Simulation summary

| Crystal | Symmetry | Case | Method | Remark | Result |
|---|---|---|---|---|---|
| AlN | - | pair made of the nitrogen vacancy and substitutional gallium on the aluminum site, in its lowest form at each charge | DFT-HSE06 | not checked against measurements | defect level E(+1/0) − E$_{v}$, hydrostatic strain with ΔV/V₀ = -1.5% 4.077 eV; defect level E(+1/0) − E$_{v}$, hydrostatic strain with ΔV/V₀ = +1.5% 4.072 eV; Fermi level above E$_{V}$ at which the stable charge state changes between +1 and 0, with -2% biaxial strain in the (001) plane 4.194 eV; Fermi level above E$_{V}$ at which the stable charge state changes between +1 and 0, with +2% biaxial strain in the (001) plane 3.822 eV; ε(+1/0) − E$_{VBM}$ for the lowest-energy orientation under [100] uniaxial stress at -1% strain 4.086 eV; ε(+1/0) − E$_{VBM}$ for the lowest-energy orientation under [100] uniaxial stress at +1% strain 4.013 eV |
| HfO$_{2}$ | Pca2$_{1}$ | pair made of interstitial hydrogen and substitutional fluorine on the oxygen site, in its lowest form at each charge | DFT-HSE06 | the pair may not be bound; not checked against measurements | defect level E(+2/0) − E$_{v}$, hydrostatic strain with ΔV/V₀ = -1.5% 3.819 eV; defect level E(+2/0) − E$_{v}$, hydrostatic strain with ΔV/V₀ = +1.5% 3.826 eV; Fermi level above E$_{V}$ at which the stable charge state changes between +2 and 0, with +2% biaxial strain in the (001) plane 3.860 eV; Fermi level above E$_{V}$ at which the stable charge state changes between +2 and 0, at -1% strain under uniaxial stress along [100] 3.784 eV; Fermi level above E$_{V}$ at which the stable charge state changes between +2 and 0, at +1% strain under uniaxial stress along [100] 3.853 eV |
| Si | - | pair made of interstitial oxygen and nitrogen at a substitutional site, in its lowest form at each charge | DFT-HSE06 | - | defect level E(+1/0) − E$_{v}$, hydrostatic strain with ΔV/V₀ = -1.5% 0.394 eV; defect level E(+1/0) − E$_{v}$, hydrostatic strain with ΔV/V₀ = +1.5% 0.239 eV; charge transition level ε(+1/0) relative to the VBM at -2% biaxial strain in the (001) plane, most favorable defect orientation 0.323 eV; charge transition level ε(+1/0) relative to the VBM at +2% biaxial strain in the (001) plane, most favorable defect orientation 0.008 eV; ε(+1/0) − E$_{VBM}$ for the lowest-energy orientation under [110] uniaxial stress at -1% strain 0.212 eV; ε(+1/0) − E$_{VBM}$ for the lowest-energy orientation under [110] uniaxial stress at +1% strain 0.169 eV |